Computed values

Calculations on orthorhombic GaMg2PN4 in Pmn21, No. 31 ((001) plane strained biaxially by -1.6%) with PBEsol yield a static permittivity of 8.8.
Calculations on tetragonal intermetallic LaCdZnAl2 in I-4m2, No. 119 with r2SCAN+D4 yield a calculated band gap of 0.00 eV.
Calculations on rhombohedral cesium osmium fluoride CsOsF6 in R-3m, No. 166 with PBEsol yield a lowest optical phonon at the zone centre (negative if imaginary) of -28.82 cm⁻¹.
Calculations on orthorhombic intermetallic VWRhNi in Pmmm, No. 47 (using the VWRhPt cell parameters) with HSE12 (remark: doubtful) yield a lowest optical phonon at the zone centre (negative if imaginary) of 104.0 cm⁻¹.
Calculations on Mg5ZnS3Se3 in R3 with LDA yield a volume of 23.4 Å³/atom.
Calculations on KZn4Sb3 in P4/mmm with MS0 yield a density of states within about 0.2 eV of the Fermi level of 0.111 states/eV per atom.
With r2SCAN, we obtain for monoclinic cesium tin hydride CsSnH in P21/m, No. 11 a hole mass (harmonic mean over directions) of 1.439 m_e.
With PET-OMat-S (machine-learned potential), we obtain for tetragonal intermetallic FePtNi in I4mm, No. 107 (+2.4% biaxial strain parallel to (110), zero out-of-plane strain) a lowest optical phonon at the zone centre (negative if imaginary) of 105.3 cm⁻¹.
With PBEsol, we obtain for rhombohedral barium strontium manganese oxide Ba2SrMn2O8 in R-3m, No. 166 a lowest optical phonon at the zone centre (negative if imaginary) of -60.46 cm⁻¹.
Calculations on tetragonal Al2GaBN4 in I-42m, No. 121 (under an applied pressure of 6 GPa) with PBEsol yield a lowest optical phonon at the zone centre (negative if imaginary) of 266.3 cm⁻¹, a mean electronic relative permittivity of 5.162, a mean lattice thermal conductivity at 300 K of 87.51 W/(m K), a lattice thermal conductivity across the c axis at 300 K of 92.59 W/(m K), a lattice thermal conductivity along the c axis at 300 K of 77.35 W/(m K) and a mean lattice thermal conductivity at 300 K with a single isotope of each element of 91.60 W/(m K).
Calculations on monoclinic chromium tantalum carbide Cr2Ta2C3 in C2/m, No. 12 with LDA yield a density of states within about 0.2 eV of the Fermi level of 0.490 states/eV per atom.
With HISS, we obtain for monoclinic ordered WVSi1.5Ge0.5 in Pm, No. 6 a density of states within about 0.2 eV of the Fermi level of 0.437 states/eV per atom.
Calculations on monoclinic CuBaSbSe3 in P21/m, No. 11 with r2SCAN (remark: without LO-TO splitting) yield a top optical phonon of 184 cm-1.
With HSE06, we obtain for triclinic GaAlBeTe3Se in P1, No. 1 a mean distance from Ga to its 4 nearest neighbours of 2.595 Å.
Calculations on Hg7Se4Te3 in R3m (on the lattice of Pb7Se4Te3) with PBEsol yield a density of states within about 0.4 eV of the Fermi level of 0.121 states/eV per atom.
With PBEsol, we obtain for tetragonal intermetallic CaScTaPt2 in I-4m2, No. 119 a volume of 21.2 Å³/atom.